Compound, System, Functional, Remark, Result
interstitial H near the a-HfO2/a-InGa3Zn2O8 interface, "0.9 Å into the amorphous InGa3Zn2O8 from interface 2, bonded to 1 O at charge +1, bonded to 1 Hf + 2 Zn at charge -1", HSE06, one site in one model; one charge is only metastable; the glass itself may hold the carrier; this method missed its lab check, thermodynamic transition level ε(+1/-1) relative to the valence band maximum of amorphous InGa3Zn2O8 3.53 eV; energy from the +1/-1 transition level up to the amorphous InGa3Zn2O8 CBM -0.67 eV; thermodynamic transition level ε(+1/-1) relative to the valence band maximum of amorphous HfO2 3.44 eV; energy from the +1/-1 transition level up to the amorphous HfO2 CBM 2.11 eV
oxygen vacancy near the a-Al2O3/a-InGa3Zn2O8 interface, "1.9 Å into the amorphous Al2O3 from interface 2, at a site bonded to 2 Al", HISS, one site in one model; one charge is only metastable; not converged with the cell's size; a lower structure may be missing; the same calculation in HSE06 missed its lab check, thermodynamic transition level ε(+2/+1) relative to the valence band maximum of amorphous InGa3Zn2O8 5.27 eV; thermodynamic transition level ε(+2/0) relative to the valence band maximum of amorphous InGa3Zn2O8 4.51 eV